Calculated properties

Ti at the grain boundary of a Σ7 (321)[-111] symmetric tilt bicrystal of bcc Mo (substitutional at Mo site, 1.08 solute atoms/nm²) was studied in r²SCAN + Landauer transport (remark: this method missed its lab check on pure metals' clean boundaries; the solute hardly binds there; the solute's site lies off the boundary plane; may not be converged), where its additional specific resistance due to the solute equals 0.050 fΩ m², its ASR (area-specific resistance) equals 0.816 fΩ m², its R̄ equals 49.3 % and its Landauer–Büttiker conductance per unit area equals 0.6041 ×10¹⁵ S/m². the Σ7 (321) symmetric tilt boundary about [-111] in CsCl-type NiAl with nickel in place of aluminum (solute coverage 3.26 atoms/nm²) was studied in r²SCAN + Landauer transport (remark: this method missed its lab check on pure metals' clean boundaries; may not be converged), where its additional specific resistance due to the solute equals 0.056 fΩ m², its ASR (area-specific resistance) equals 0.795 fΩ m², its R̄ equals 45.4 % and its Landauer–Büttiker conductance per unit area equals 0.5710 ×10¹⁵ S/m².